Task: estimate the r²SCAN+rVV10 result for a single Mg adatom on 4H-SiC(0001), with one H on each top Si atom (unreacted with the surface) (remark: this method missed its lab check).
Answer: energy required to remove the adatom from the surface to vacuum as a free atom 0.10 eV

Q: What does r²SCAN+rVV10 give for a single Fe adatom on the Cu(100) surface (non-reacted adsorption configuration) (remark: this method missed its lab check)?
A: The energy required to remove the adatom from the surface to vacuum as a free atom is 3.17 eV.

Task: estimate the HSE06+D3(BJ)//r²SCAN+rVV10 result for a single Pd atom adsorbed on monolayer 1T-SnS<sub>2</sub> (non-reacted adsorption configuration) (remark: the same calculation in r2SCAN+rVV10 missed its lab check).
Answer: energy required to remove the adatom from the surface to vacuum as a free atom 3.11 eV

Q: What does rev-vdW-DF2 give for one tin atom adsorbed on the bare (0001) face of β-phase Si<sub>3</sub>N<sub>4</sub> (non-reacted adsorption configuration) (remark: the same calculation in r2SCAN+rVV10 missed its lab check; the program warned about an electronic state; the surface is metastable, as it has a lower form)?
A: The energy required to remove the adatom from the surface to vacuum as a free atom is 4.03 eV.

Task: estimate the rev-vdW-DF2 result for an isolated Ta adatom on clean wurtzite ZnO(10-10) (including reactive configurations with the surface) (remark: the same calculation in r2SCAN+rVV10 missed its lab check; may include a change of the surface itself; it reacts with the surface, and a lower structure may well be missing).
Answer: energy required to remove the adatom from the surface to vacuum as a free atom 9.26 eV

Q: What does DFT (PBEsol) give for Ru/Ge(100)-p(2×2) (single adatom, clean surface with buckled dimers) (including reactive configurations with the surface) (remark: the same calculation in r2SCAN+rVV10 missed its lab check; an atom lies within the surface; it reacts with the surface, and a lower structure may well be missing)?
A: The energy required to remove the adatom from the surface to vacuum as a free atom is 7.75 eV.

Q: What does HSE06+D3(BJ)//r²SCAN+rVV10 give for a single Bi atom adsorbed on monolayer 1T-PtSe<sub>2</sub> (non-reacted adsorption configuration) (remark: the same calculation in r2SCAN+rVV10 missed its lab check)?
A: The energy required to remove the adatom from the surface to vacuum as a free atom is 0.85 eV.

Q: What does DFT (PBEsol) give for a single In adatom on one-layer MoTe<sub>2</sub> (non-reacted adsorption configuration) (remark: the same calculation in r2SCAN+rVV10 missed its lab check)?
A: The energy required to remove the adatom from the surface to vacuum as a free atom is 1.29 eV.